DFT results

r2SCAN predicts that Cl at the Σ11 (113)[1-10] symmetric tilt grain boundary in bcc W (one solute atom per 1.00 nm²) (remark: this method missed its lab check) has a ΔE_seg for the most stable segregation site, bulk W substitutional reference (negative = attractive) of -3.28 eV.
PBEsol gives the band of the O-H stretch of hydrogen-bonded OH bonded to two Hf (the highest in wavenumber of 3 such; one mode per cell) at the reacting site after the step O-H* + TiCl4 → O-TiCl3* + HCl on hydroxylated monoclinic HfO2(-111), with 2.3 terminal OH and 2.3 bridging OH per nm² (1.3 nm² cell) (remark: such values missed their lab check in r2SCAN+rVV10; the product may have lower forms) a harmonic frequency of 3346 cm^-1.
rev-vdW-DF2 predicts that the band of the Si-O stretch of OH bonded to In and Si (one mode per cell) at the reacting site after the step O-SiMe3* + InMe3 → O-InMe2* + SiMe4 (earlier: SiMe3(NMe2) binds at O-H and loses NMe2 as HNMe2) on hydroxylated (101) face of α-cristobalite SiO2 with 4.9 OH nm⁻² present as single silanols (slab model with a cell area of 1.6 nm²) (remark: the product may have lower forms) has a mean length of the bonds involved in the stretch of 1.672 angstrom.
LAK on r2SCAN+rVV10 geometries gives 2H-phase WS2 (P63/mmc) with 2.08% Ge-for-S substitution (dopant concentration 7.7×10²⁰ cm⁻³) (bulk layered crystal, periodic neutral dopants, undoped r2SCAN+rVV10 lattice, site symmetry 3m, no SOC) (remark: not checked against measurements; another form is close in energy, and other methods may prefer it) a Ge share of the CB edge of 1.1 % and a spin splitting at the bottom of the conduction band (E_minority − E_majority) of 0.036 eV.